Computed values

With PBEsol on r2SCAN+rVV10 geometries, we obtain for a shorted capacitor of tetragonal (P4mm) PbTiO3 (001) between Pt(001) electrodes (17 cation planes thick, ending in PbO, at -3% biaxial strain, fcc Pt strained to fit the film, abrupt single-domain model) (remark: the same calculation in r2SCAN+rVV10 missed its lab check; a band edge may be pinned at the Fermi level; includes any change in the interface's bonding) a change in the electron barrier on polarization switching (pointing away from the electrode minus toward it) of 0.72 eV. With ωB97M-V/SMD//B3LYP-D4 with no outer waters, we obtain for the aqueous equilibrium [IrCl3(H2O)3] + Cl⁻ ⇌ [IrCl4(H2O)2]⁻ + H2O (remark: this method missed its lab check; the method's mean absolute error on like measurements is 8.1 log units) a log10 of the binding constant at 25 °C of 8.1 and a standard Gibbs energy of reaction at 25 °C of -46.2 kJ/mol. Calculations on Cu on Ga's site at the Ga core of the 30° Shockley partial in GaAs [F-43m] (Burgers vector 1/6⟨112⟩, line along ⟨110⟩, glide plane (111), core structure: glide set, with its core atoms paired along the line, one defect per 16.0 Å of line) with DFT (r2SCAN) yield a distance from Cu to its nearest atom (at the core, charge 0) of 2.28 Å, a Löwdin charge of Cu (at the core, charge 0) of 0.67 e, a distance of its best site from the core's centre (charge 0) of 0.7 Å and an excess Voronoi volume of its best site in the clean core (charge 0) of -1.0 %. Calculations on Si–O bond scission in aqueous Si(OSiH3)2(OH)-OSiH3, a molecular model of SiO2, by H2O with the aid of HF (3 extra explicit H2O, [etchant] = 1 M, associative pathway) with LC-ωPBE-D3(BJ)/SMD//B3LYP-D4 (remark: this method missed its lab check; the change with temperature is unreliable) yield a log10 of the Eyring rate per bond in s⁻¹ (80 °C, 1 mol/L of etchant) of -1.3. Calculations on iPr-amd adsorbed on Co(0001) (iPr-amd: N,N'-diisopropylacetamidinate) with optB88-vdW//rev-vdW-DF2 (remark: the same calculation in rev-vdW-DF2 missed its lab check) yield a formation energy (against CH4(g), NH3(g) and H2(g)) of 5.19 eV. Calculations on CH4/Si0.5Ge0.5(100)-p(2×2), bare surface, buckled dimers (not dissociated, surface concentration 0.82E14 cm-2) with r2SCAN+rVV10 (remark: one random arrangement of the alloy) yield a deformation energy of the surface of 0.00 eV, a deformation energy of the adsorbate of 0.00 eV, an interaction energy of the deformed adsorbate and surface of -0.19 eV, a nonlocal dispersion term of the adsorption energy of -0.11 eV, a zero-point energy change on adsorption of 0.01 eV and a highest harmonic wavenumber of the adsorbate of 3137 cm-1. With r2SCAN+rVV10, we obtain for anatase TiO2 with 1 Ga for Ti and 1 interstitial H in 16 formula units (lowest arrangement found, stress-free, space group P1) (remark: not checked against measurements) a mean bond length of Ti of 1.945 Å, a shortest bond of Ti of 1.810 Å, an effective coordination number of Ti of 5.9, a largest displacement of Ti from its ideal site of 0.14 Å, a mean bond length of Ga of 1.959 Å and a shortest bond of Ga of 1.901 Å. With ωB97M-V//ωB97X-D3(BJ), we obtain for GeI⁻(g) → Ge⁻(g) + I(g) (remark: not checked against measurements) a dissociation energy at 0 K of 3.08 eV. Calculations on Al2CuMg [Cmcm] (averaged over orientations, single crystal with fully diffuse surfaces) with RPBE + a Boltzmann size-effect model (remark: not checked against measurements; its bulk resistivity comes from a calculation that missed its lab check) yield a thin-film resistivity at 295 K (5 nm thick) of 18.8 μΩ cm, a thin-film resistivity at 295 K (10 nm thick) of 13.2 μΩ cm, a thin-film resistivity at 295 K (20 nm thick) of 10.1 μΩ cm and a thin-film resistivity at 295 K (50 nm thick) of 8.04 μΩ cm. Calculations on the gas-phase dissociative electron attachment e⁻ + SnCl2(OMe) → SnCl2 + OCH3⁻ with ωB97M-V//ωB97X-D3(BJ) (remark: not checked against measurements) yield a thermochemical threshold energy at 0 K of -0.20 eV. Calculations on the reaction RhO(cod)* → Rh(cod)* + O* on Rh(211) (cod: 1,5-cyclooctadiene) with harmonic transition-state theory on optB88-vdW//rev-vdW-DF2 (remark: the same calculation in rev-vdW-DF2 missed its lab check on barriers) yield a log10 of the forward rate constant in s⁻¹ (200 °C) of 10.4, a log10 of the forward rate constant in s⁻¹ (300 °C) of 10.9, a log10 of the forward rate constant in s⁻¹ (400 °C) of 11.2 and a log10 of the backward rate constant in s⁻¹ (300 °C, per site at unit coverages) of 6.9. With DFT (r2SCAN), we obtain for Mg-doped layered hexagonal ZnO (33.3% of cation sites, layers held flat) (in-plane lattice fixed to that of wurtzite (0001) at +3% biaxial strain, one Zn32Mg16O48 special quasirandom structure) (remark: not checked against measurements) an energy relative to the wurtzite film of 62.8 meV per formula unit. With ωB97M-V/C-PCM//B3LYP-D4, we obtain for Ge-O bond breaking by acid hydrolysis (H3O⁺, aqueous) in the GeCl3-OGeH3 cluster model of GeO2 (3 extra explicit H2O, [etchant] = 1 M, associative pathway) (remark: this method missed its lab check) a Gibbs energy of the reactant complex relative to the separated reactants (25 °C) of 49.5 kJ/mol, a Gibbs energy of the first transition state relative to the separated reactants (Ge-O forms, 25 °C) of 68.3 kJ/mol, a Gibbs energy of the first intermediate relative to the separated reactants (adduct, 25 °C) of 75.0 kJ/mol, a Gibbs energy of the second intermediate relative to the separated reactants (adduct, 25 °C) of 79.1 kJ/mol, a Gibbs energy of the third intermediate relative to the separated reactants (adduct, 25 °C) of 68.5 kJ/mol and a Gibbs energy of the fourth transition state relative to the separated reactants (Ge-O breaks, 25 °C) of 68.0 kJ/mol. Calculations on the reaction Hf(OiPr)4 → C12H27HfO4* + H* (by C-H scission; Hf(OiPr)4 = tetraisopropoxohafnium) at a full inhibitor layer of (dimethylamino)trimethylsilane (bound by SiMe3(NMe2) → SiC5H14N* + ½ H2; 1.9 per nm²) on Ru(0001) (clean surface) (1.57 nm² periodic slab model) with r2SCAN+rVV10 (remark: not checked against measurements; the inhibitors move aside, over an unknown barrier) yield a reaction energy (from the separated reactants to the adsorbed products) of -0.58 eV. Calculations on an O atom (bonded to 2 In and 1 Ga; 3.55 Å from the defect) at interstitial H (charge -1; as a hydroxyl; nearest metals In at 2.6 Å, In at 2.8 Å, In at 2.9 Å, Ga at 3.0 Å and In at 3.1 Å) in amorphous In-Ga-Zn oxide (In:Ga:Zn = 2:2:1) with DFT (r2SCAN) (remark: such values missed their lab check; a learned potential made the glass; the structure isn't a minimum in HSE06; metals trap two of the electrons, and in HSE06 such forms are almost never as stable as charge +1; includes a lasting rearrangement of the glass) yield a quadrupole coupling C_Q of ¹⁷O of 6.16 MHz and a field-gradient asymmetry η of 0.36. Calculations on an interstitial Pt atom in alpha-quartz silicon dioxide with DD-RSH-CAM (remark: a lower state may be missing; spin-orbit coupling matters here, and is left out; less sure for a partly filled d or f shell; the carriers may be the host's own; a charge may not be stable; the host's gap may be too wide; this method missed its lab check) yield a transition level above valence band (+3/+2) of 1.34 eV and a transition level below conduction band (+3/+2) of 9.59 eV.